Computed values

TS2 of H3PO4-mediated Hf-N bond scission in aqueous solution for the HfF3-NHHf(OH)3 cluster (oxidised Hf nitride surface model), 3 further explicit waters, etchant at 1 mol/L, a path on which the metal first binds the new group; at this point: Hf-N breaks | B3LYP-D4/C-PCM | Hf-N distance (bond to the leaving group): 3.276 Å | magnitude of the imaginary frequency: 100 cm-1